Calculated properties

## Ba₂VO(PO₄)₂ [C2/c], O 1s XPS peak, reference: IrO2, in space group 136
r2SCAN results
VBM-referenced binding energy (BE): 530.65 eV
XPS chemical shift: 0.65 eV
initial-state core-level shift: -1.74 eV
core-level shift due to final-state effects: 2.39 eV

## Ag₂ZnNiF₆ [P1̄]
r2SCAN+U and HSE06 results
electronic contribution to the dielectric constant: 2.71
ionic part of the relative permittivity: 5.91
RI: 1.64
Δn: 0.010
normal-incidence reflectivity from ε_∞: 0.059
electronic contribution to the polarizability: 10.6 Å³ per formula unit

## Ba₅In₄Te₄S₇ [Imm2], T/K = 600
r2SCAN+rVV10 results
cubic-to-harmonic force ratio in percent at classical thermal displacements: 29
percentage share of four-phonon interactions in the scattering of heat-conducting phonons: 20
off-diagonal contribution to lattice thermal conductivity in percent: 22

## black zinc diphosphide, T/K = 600
r2SCAN results
lattice thermal conductivity: 8.4 W m⁻¹ K⁻¹
lattice thermal conductivity κ_l in the absence of isotopic disorder: 8.5 W m⁻¹ K⁻¹
lattice thermal conductivity at a grain size of 100 nm: 3.6 W m⁻¹ K⁻¹
thermal diffusivity due to phonons: 4.2 mm²/s
isochoric heat capacity Cv: 2.02 MJ/(m³ K)
C_v-weighted anharmonic phonon linewidth as % of frequency: 2.0

## RbZnP₃O₉ [R32]
r2SCAN results
convex hull distance ΔE_hull: 8 meV atom⁻¹
energy of cohesion: 5.02 eV atom⁻¹
theoretical density: 2.88 g/cc

## Sr₅Pt₂Ag [I4/mcm], Sr 3d XPS peak, reference: strontium, in space group 225
r2SCAN results
binding energy with respect to E_F: 133.38 eV
XPS chemical shift: -0.82 eV
initial-state core-level shift: -0.90 eV
core-level shift due to final-state effects: 0.09 eV

## Ag₂Sc₂GeO₆ [C2/m]
r2SCAN results
average on-site force constant of Ag: 125 N/m
average on-site force constant of Sc: 255 N/m
average on-site force constant of Ge: 384 N/m
average on-site force constant of O: 213 N/m

## Pb3TiO5 [P21], electrons
r2SCAN+SOC results
thermoelectric power at 600 K and a carrier density of 1e+18 cm⁻³: -691 μV K⁻¹
thermoelectric power at 600 K and a carrier density of 1e+19 cm⁻³: -493 μV K⁻¹
thermoelectric power at 600 K and a carrier density of 1e+20 cm⁻³: -296 μV K⁻¹
thermoelectric power at 600 K and a carrier density of 1e+21 cm⁻³: -110 μV K⁻¹

## olivine-type dilithium tetrachlorozincate
r2SCAN results
highest infrared-active longitudinal optical mode frequency: 370 1/cm

## YCuO₃ [Pnma], T/K = 300
r2SCAN results
median speed of the phonons responsible for heat conduction along the hardest heat-flow direction: 2.2 km/s
median phonon scattering time for heat-carrying modes in the direction of poorest heat conduction: 13 ps

## kesterite CZGS [I4̄]
r2SCAN results
NLO coefficient d_powder: 36.9 pm/V
largest second-harmonic generation d coefficient for all-parallel polarisations: 50.5 pm/V
Miller δ: 0.099 pm/V

## Rb₂PtC₂ [P3̄m1]
r2SCAN results
√⟨u²⟩ per Cartesian component for Rb at 298 K: 0.167 angstrom
√⟨u²⟩ per Cartesian component for Pt at 298 K: 0.123 angstrom
√⟨u²⟩ per Cartesian component for C at 298 K: 0.129 angstrom